compound & symmetry & functional & E_form [eV/atom] \\
\hline
Zn3F2Br4 & I4/mmm & LDA & -1.4 \\